Calculated properties

Task: estimate the AK13 result for Na₂Li₂SrP₂ [No. 166].
Answer: electron effective mass m* 0.57 m₀

Q: What does r2SCAN give for ordered Cd₀.₅Zn₀.₅S₀.₂₅Se₀.₇₅ [No. 160]?
A: The electron effective mass m* is 0.12 m₀.

Q: What does r2SCAN give for RbSnAs [No. 156]?
A: The electron effective mass m* is 0.12 m₀.

Q: What does r2SCAN give for BVO4 [I41/amd]?
A: The electron effective mass m* is 4.21 m₀.

Q: What does r2SCAN give for ordered MgSe₀.₅Te₀.₅ [No. 123]?
A: The electron effective mass m* is 0.26 m₀.

Q: What does PBEsol give for K₂BiIO₆ [No. 225]?
A: The electron effective mass m* is 0.28 m₀.

Q: What does r2SCAN+rVV10 give for ordered SrAl₃.₅Ga₀.₅S₇ [No. 1] (remark: doubtful)?
A: The electron effective mass m* is 1.96 m₀.

Task: estimate the sX-LDA result for CsKPdC₂ [No. 156].
Answer: electron effective mass m* 0.65 m₀

Task: estimate the PBEsol result for Y₂NbVO₈ [No. 82] (remark: doubtful).
Answer: electron effective mass m* 3.00 m₀

Q: What does WC give for Rb₃K₃OSe₂ [No. 42]?
A: The electron effective mass m* is 0.27 m₀.

Task: estimate the PBEsol result for TlLiCd3O4 [Cm].
Answer: electron effective mass m* 0.54 m₀

Task: estimate the SCAN result for LiIBr₂ [No. 194].
Answer: electron effective mass m* 0.37 m₀